First-principles data

## wet-etch reaction in which aqueous F⁻ breaks the Si-H bond of a Si(GeH3)(SiH3)(OH)-H cluster modeling SiGe, extra explicit waters: 3, etchant: 1 M, mechanism: associative
ωB97M-V/C-PCM//B3LYP-D4 results
remark: this method missed its lab check
ΔG of the reactant complex vs. separated reactants (25 °C): 22.1 kJ/mol
Gibbs free energy of the first transition state (Si-F bond formation) relative to the separated reactants at 25 °C: 32.0 kJ/mol
ΔG of the first intermediate (adduct) vs. separated reactants at 25 °C: 16.0 kJ/mol
Gibbs free energy change at 25 °C from the separated reactants to the second intermediate, with the bond broken and a new group bonded to the central atom: 72.5 kJ/mol
ΔG(separated reactants → TS3) at 25 °C with 2 H transfers in TS3: 75.1 kJ/mol
Gibbs energy ΔG of the post-reactive complex relative to the reactants at infinite separation (25 °C): -47.7 kJ/mol

## the reaction Ru(acac)(CO)* → Ru(acac)* + CO* on Ru/Si-terminated CsCl-type RuSi(110), acac: acetylacetonate
harmonic transition-state theory on rev-vdW-DF2 results
remark: this method missed its lab check on barriers
log10 of the rate constant of the forward reaction in s⁻¹ at 200 °C: 4.2
log10 of the rate constant of the forward reaction in s⁻¹ at 300 °C: 5.9
log10 of the rate constant of the forward reaction in s⁻¹ at 400 °C: 7.0
lg(k_rev/s⁻¹) at 300 °C, site-normalised, unit coverages: 9.0

## Si(100)-2×1 with the dangling bond of every dimer atom saturated by one H, etch step (*Si)2(*SiH)Si(OCH3) + H2O(g) → (*Si)2Si(OCH3)(OH) + *SiH2 (H2O breaking the Si-Si dimer bond), 1.18 nm² supercell
r2SCAN+rVV10 results
change in outward dipole moment per cell from the initial surface to the transition state: 0.36 e Å
partial atomic charge (Hirshfeld) of the reacting O in the transition structure: -0.14 e
partial atomic charge (Hirshfeld) of the reacting H in the transition structure: 0.11 e
dipole change Δμ per cell along the outward surface normal (adsorbed-product state minus starting surface): 0.17 e Å

## 2×1 reconstruction of the clean Si(001) surface, reaction C2H4(g) → C2H4* (addition to dangling bonds; one C atom bonds to each site) at the two atoms of one dimer (bare Ge and bare Ge), surface cell area 2.36 nm²
transition-state theory on r2SCAN+rVV10 results
remark: this method missed its lab check on barriers
log10 of the rate constant in s⁻¹ from the adsorbed state at 1000 °C: 11.1

## gaseous Ge(vinyl)3, name: trivinylgermanium
binary-encounter-Bethe (BEB) theory on Hartree-Fock orbitals with an ωB97M-V threshold results
remark: not checked against measurements
Maxwellian electron-impact ionization rate coefficient at Te = 2 eV: 1e-15 m³/s
Maxwellian electron-impact ionization rate coefficient at Te = 3 eV: 5.8e-15 m³/s
Maxwellian electron-impact ionization rate coefficient at Te = 5 eV: 3e-14 m³/s
Maxwellian electron-impact ionization rate coefficient at Te = 10 eV: 1.4e-13 m³/s

## interstitial Ga in a-SiCN:H with 21 at.% H, +1 charge state, Fermi level at the middle of the gap, averaged over supercells using the most stable site in each
r²SCAN results
remark: not checked against measurements; the glass is a bond-switching model; the guest binds to a flaw of the glass in some cells; the glass settled further in some cells
solution energy with bulk gallium as the reference state: 0.05 eV
incorporation energy relative to an isolated Ga atom: -2.78 eV

## sapphire (aluminum(III) oxide), C-for-Al substitution (C_Al), charge state 0, 1 unpaired spin, C displaced from the lattice site, defect density 1e20 cm⁻³
r2SCAN + T-matrix and Boltzmann transport results
remark: this method missed its lab check; leaves out scattering by the defect's spin or reorientation
average rate of phonon scattering by defects at 2 THz: 0.46 ns⁻¹
average rate of phonon scattering by defects at 3 THz: 2.4 ns⁻¹
average rate of phonon scattering by defects at 4 THz: 8.4 ns⁻¹
average rate of phonon scattering by defects at 6 THz: 75 ns⁻¹
average rate of phonon scattering by defects at 8 THz: 130 ns⁻¹
average rate of phonon scattering by defects at 12 THz: 170 ns⁻¹

## β-trisilicon tetranitride in #176, complex of an interstitial H atom and a Mg-for-Si substitution (H_i–Mg_Si), charge 0, spin 1/2, about Cs symmetry, nucleus: Si with 4 N at 1.73 to 1.74 Å, 3.33 Å from the atom with the most spin, mean of 2 alike
DD-PBE0 on HSE06 geometries results
remark: the isotropic part lacks core polarization
²⁹Si isotropic hyperfine coupling constant: 3.68 MHz
axial spin-dipolar term b of the ²⁹Si A-tensor (A∥ = a_iso + 2b): -0.60 MHz

## Σ57 (445)[1-10] symmetric tilt grain boundary in fcc Ir
PBEsol + spin-orbit coupling + Landauer transport results
remark: the same calculation in r2SCAN missed its lab check
RA: 0.435 fΩ m²
average reflection probability R: 44.3 %
G/A (Landauer): 1.019 ×10¹⁵ S/m²

## uncovered (111) face of rhodium, Mo atom (in C4MoO4; bonded to 4 C and O, and to 4 Rh of the surface) of reacted Mo(CO)6 (split into C4MoO4 (on Rh) and 2 × CO (on Rh)), coverage 1.01 × 10¹⁴ cm⁻²
r2SCAN on r2SCAN+rVV10 geometries results
remark: other products may be lower
Bader charge on Mo in the ground state: 1.34 e
atoms-in-molecules (AIM) charge on Mo with the core vacancy present and its charge counted: 0.96 e
change in adsorbate Bader electron population from the ground state to the core-hole state (overestimates electron transfer): 1.08

## slab model of the orthorhombic Pca21 HfO2 (001) surface (free-standing, 6 cation layers), polar axis [001], (1×2) surface cell of 52 Å² with 2 × (OH⁻ adsorbed on the P+ surface, H⁺ on the P− surface) and 2 La_Hf + 1 V_O, dopants at the slab center
LDA on r2SCAN+rVV10 geometries results
remark: not checked against measurements; the doped film is only metastable; sensitive to the arrangement of H; its sign can depend on which middle layer the dopants took
Δ[E_vac(+P face) − E_vac(−P face)] on doping: -1.46 eV

## indium monoantimonide, B-for-Sb substitution (B_Sb), growth conditions chosen to minimise the dopant's formation energy, chemical potentials of 0 eV (B) and -0.41 eV (Sb) referenced to the elements
r2SCAN+rVV10 with HSE06 band edges results
remark: an unsure finite-size correction; not checked against measurements
charge-state -2 formation energy (EF at the VB maximum): 2.92 eV
E_form (EF at midgap): 2.56 eV

## NbC in Fm-3m, W migration by the vacancy mechanism, on Nb's site, paired with a vacancy of Nb
r²SCAN results
remark: this method missed its lab check
diffusion activation energy at constant vacancy concentration: 4.41 eV

## Sc_Al–Sc_Al complex at the 180° (10-10) DW in wurtzite-phase AlN, zigzag inversion domain boundary (IDB*), charge state q = 0, defect at fractional coordinates (0.333, 0.667, 0) and (-0.333, 0.333, -0.5) of the non-polar parent cell, one defect per 93 Å² of wall, planar wall motion
r2SCAN+rVV10 results
remark: not checked against measurements
overall activation energy for the domain wall to cross the defect, easier direction: 3.263 eV
highest overall energy barrier for domain-wall motion past the defect in the harder direction: 3.303 eV
pristine-wall migration barrier for the same area of wall: 3.109 eV

## monoclinic zirconium(IV) oxide in #14, Fe-for-Zr substitution (Fe_Zr)
DD-RSH-CAM results
remark: this method missed its lab check on levels
ZPL energy for hole capture by the -2 charge state: 4.45 eV
lattice reorganization energy λ (h⁺ capture, initial q = -2): 1.09 eV
average phonon energy for hole capture in charge state -2: 71 meV
HR factor S, lower limit (h⁺ capture, charge state -2): 15.3
classical NMP hole-capture barrier (initial charge state -2): 2.58 eV
peak emission energy Eem for hole capture at charge -2 (if radiative): 3.36 eV

## dissociation of adsorbed MoOF3 into adsorbed MoF3 and O on Mo(111)
harmonic transition-state theory on rev-vdW-DF2 results
remark: this method missed its lab check on barriers
log10 of the rate constant of the forward reaction in s⁻¹ at 200 °C: 5.6
log10 of the rate constant of the forward reaction in s⁻¹ at 300 °C: 6.8
log10 of the rate constant of the forward reaction in s⁻¹ at 400 °C: 7.7
lg(k_rev/s⁻¹) at 300 °C, site-normalised, unit coverages: 3.2

## graphite (0001), one impact of a neutral 30 eV Ar atom, incident along the normal, aimed at a point 0.1 Å from the middle of the widest gap between the top atoms, on a line that passes 1.32 Å from C at the top and 1.36 Å from C at the top, slab at 0 K
r2SCAN molecular dynamics results
remark: not checked against measurements; one trajectory, not a mean
number of substrate bonds left broken: 0.00

## the gas-phase dissociative ionization e⁻ + MnCl(CO)2 → MnCl(CO) + CO⁺ + 2 e⁻
B2GP-PLYP-D3(BJ)//ωB97X-D3(BJ) results
remark: not checked against measurements; spin-contaminated
minimum energy thermochemically required for the reaction at 0 K: 14.71 eV

## TiCl(OH)2 + Cl⁻ channel of DEA to gaseous TiCl2(OH)2
CCSD(T)//ωB97X-D3(BJ) results
remark: not checked against measurements; some of this molecule's thresholds have a large triples correction
minimum energy thermochemically required for the reaction at 0 K: 0.56 eV

## amorphous InGaZnO_x (In/Ga/Zn molar ratio 2/1/2), O atom (bonded to 1 In and 2 Zn; to 2 In and 1 Zn without the defect; 3.25 Å from the defect) at an O vacancy holding one H (charge -1; as H on metal; the missing O was bonded to 1 In, 1 Ga and 2 Zn; nearest metals Ga at 1.5 Å, In at 1.9 Å, Zn at 2.2 Å, In at 3.0 Å and In at 3.6 Å)
r²SCAN results
remark: not checked against measurements; a learned potential made the glass; metals trap two of the electrons, and in HSE06 such forms are almost never as stable as charge +1; without the cell's charged background, about 0.2 eV higher per unit of positive charge; with the core hole its sign may differ
initial-state ΔBE(O 1s) vs. the O mean in the defect-free film: -0.27 eV
O 1s BE shift (initial state only, same atom, defective minus pristine): -0.27 eV

## solid-state Fe(CO)5, C2/c phase, molecular solid, 2 formula units in each primitive cell
rev-vdW-DF2 results
remark: this method missed its lab check on differences between like compounds; this functional's sublimation energies depend on the pseudopotentials
energy of sublimation in the static-lattice approximation: 55.1 kJ/mol
solid-to-gas enthalpy change at 298 K: 50.3 kJ/mol
energy required to separate the crystal into isolated molecules frozen at their crystal geometry: 55.3 kJ/mol
energy change upon gas-phase geometry optimization of a molecule extracted from the crystal: -0.2 kJ/mol

## freestanding (-111)-oriented monoclinic Hf0.5Zr0.5O2 (P21/c) thin film with a thickness of 3 cation layers, alternating Hf/Zr layers, coverage of 4 H2O per 44 Å² surface cell on each side
PBEsol on r2SCAN+rVV10 geometries results
remark: not checked against measurements
ΔE vs. bulk m-phase (P21/c) and free H2O at 0 K: -234.3 meV per cation

## aqueous-phase rupture of the Ga–O linkage in Ga(OH)2(H2O)-OGa(OH)2(H2O), a cluster mimicking Ga2O3, by a pair of HF molecules, pathway with the new ligand coordinating to the metal first, 3 additional explicit waters, preformed etchant complex at 1 mol/L
ωB97M-V/C-PCM//B3LYP-D4 results
remark: this method missed its lab check; the metal has fewer neighbors than in many solids, so may react far more easily than its film; the metal may hold too few waters; ωB97M-V's barriers on metals are below measured ones; forms with a further bridge, which can be much lower, were left out
Gibbs free energy of activation ΔG‡ at 25 °C for the greatest climb from the reactants or any previously reached minimum: 54.6 kJ/mol
log10 of the per-bond transition state theory rate in s⁻¹ at 25 °C with 1 M preformed etchant complex: 3.2

## amorphous InGaZnO4 (a-InGaZnO4), Zn atom (with a share of the trapped electrons; neighbours O at 2.02, 2.02 and 2.03 Å; nearest metal In at 2.50 Å; 5.41 Å from the defect) at an O vacancy holding one H (charge -1; as H on metal; the missing O was bonded to 1 In and 3 Zn; nearest metals Zn at 1.7 Å, Zn at 1.9 Å, Zn at 2.6 Å, In at 3.1 Å and Ga at 3.3 Å)
r²SCAN results
remark: not checked against measurements; a learned potential made the glass; metals trap two of the electrons, and in HSE06 such forms are almost never as stable as charge +1; without the cell's charged background, about 0.2 eV higher per unit of positive charge; with the core hole its sign may differ
initial-state ΔBE(Zn 1s) vs. the Zn mean in the defect-free film: 0.83 eV
Zn 1s BE shift (initial state only, same atom, defective minus pristine): 0.33 eV